Calculated properties

- stannite Cu2HgSiTe4, zinc at the silicon position (Zn_Si), substituted fraction x = 1/4: r²SCAN+rVV10 (remark: doubtful: it includes the strain energy of another functional's geometry) substitution energy -0.29 eV
- Cd4S3Te [Pm], Tl substituting for Cd (site 2 of 4), 1 in 16: PBEsol+D3(BJ) (remark: doubtful: it includes the strain energy of another functional's geometry) substitution energy 1.19 eV
- magnesium aluminate spinel, indium at the magnesium position (In_Mg), substituted fraction x = 1/8: SevenNet-l3i5 (machine-learned potential) substitution energy 4.87 eV
- TiHfCN [#25], tin at the titanium position (Sn_Ti) (next to 2 C and 4 N), substituted fraction x = 1/8: HSE06 substitution energy 5.98 eV
- Y3Sc5N8 [#12], phosphorus at the nitrogen position (P_N) (site 1 of 4), substituted fraction x = 1/16: r²SCAN substitution energy 2.93 eV
- FeCo5Ga6 [#12], cadmium at the gallium position (Cd_Ga) (next to 6 Co and 2 Fe), substituted fraction x = 1/12: r²SCAN+SOC substitution energy 1.72 eV
- Pb7SnS6Se2 [P-1], Ge substituting for Pb (next to 5 S and 1 Se), 1 in 14: LDA (remark: doubtful: it includes the strain energy of another functional's geometry) substitution energy 1.35 eV
- D019 Fe3Ge [#194], copper at the germanium position (Cu_Ge), substituted fraction x = 1/6: r²SCAN substitution energy 0.57 eV
- gadolinium tantalate (GdTaO4) [#13], bismuth at the tantalum position (Bi_Ta), substituted fraction x = 1/4: HSE06 substitution energy 8.39 eV
- Sr5Bi3 [P63/mcm], Ge substituting for Bi, 1 in 12: GGA-PBEsol substitution energy 0.98 eV
- wurtzite indium phosphide, aluminum at the indium position (Al_In), substituted fraction x = 1/24: r²SCAN+SOC (remark: doubtful: it includes the strain energy of another functional's geometry) substitution energy -0.65 eV
- NbWAl10 [#149], silicon at the aluminum position (Si_Al) (site 2 of 5), substituted fraction x = 1/40: GGA-PBEsol substitution energy 0.00 eV
- Ba2SrS3 [#164], yttrium at the barium position (Y_Ba), substituted fraction x = 1/18: r²SCAN (remark: doubtful) substitution energy 0.66 eV
- YSc6InN8 [C2/m], C substituting for N (next to 4 Sc and 2 Y), 1 in 16: GGA-PBEsol (remark: doubtful) substitution energy 4.11 eV
- Ag2HfCl6, lead at the silver position (Pb_Ag) in a sheet, substituted fraction x = 1/8: HSE06 (remark: doubtful: it includes the strain energy of another functional's geometry) substitution energy 0.95 eV
- ZnV2O4 [#141], lead at the vanadium position (Pb_V), substituted fraction x = 1/8: GGA-PBEsol (remark: doubtful: the cells may be in different spin or electronic states, so their differences needn't come from the stated change) substitution energy 3.87 eV
- La4Ni3Bi8 [#115], lead at the bismuth position (Pb_Bi) (site 2 of 4), substituted fraction x = 1/16: LDA (remark: doubtful: it includes the strain energy of another functional's geometry) substitution energy 0.41 eV
- InGa3Se3S, Fe substituting for Ga (next to 1 In, 1 S and 2 Se) in a sheet, 1 in 12: HSE06 substitution energy 0.96 eV
- W2Mo2S5Te3 [#156], arsenic at the tellurium position (As_Te) (site 3 of 3), substituted fraction x = 1/9: r²SCAN+D3(BJ) substitution energy 0.43 eV
- silver tetracyanoborate (AgBC4N4) [#215], yttrium at the silver position (Y_Ag), substituted fraction x = 1/4: PET-OMat-S+D3(BJ) (machine-learned potential) substitution energy -4.44 eV
- Th2N2Se [#164], antimony at the selenium position (Sb_Se), substituted fraction x = 1/6: r²SCAN substitution energy 3.68 eV
- BaYAgTe3 [#63], bismuth at the tellurium position (Bi_Te) (3-fold site), substituted fraction x = 1/18: LDA (remark: doubtful: it includes the strain energy of another functional's geometry) substitution energy 1.92 eV
- LiAlTe2 [I-42d], Zn substituting for Al, 1 in 10: HSE06 (remark: doubtful: it includes the strain energy of another functional's geometry) substitution energy 1.63 eV
- Ge8Si5C3 [#8], arsenic at the silicon position (As_Si) (site 1 of 5), substituted fraction x = 1/15: r²SCAN substitution energy 0.55 eV